First-principles data

crystal  system  method  remark  result
Si substituting for Ir at the metastable form of the coincidence interface of IrAl(110) with O-terminated α-quartz SiO2(0001)  A = 1.27 nm² per solute, coincidence lattice of 10:6 surface meshes, azimuthal rotation 0°, SiO₂ strained by 1.4% and -0.6%  RPBE  not checked against measurements; an idealized interface, with no sites tried inside the SiO2; the partner has distorted; the clean interface may be only metastable  impurity segregation energy at the most favourable site with respect to a substitutional lattice site in bulk IrAl (negative = exothermic) -5.41 eV
Ir-substituting Mn at the [001] symmetric tilt Σ5 (310) grain boundary in CsCl-type IrAl  substitutional at an Ir site 2.1 Å from the GB plane, one solute per 0.85 nm²  DFT (r2SCAN)  not checked against measurements  segregation energy from substitutional solution in the IrAl bulk (negative when the solute is bound) 0.44 eV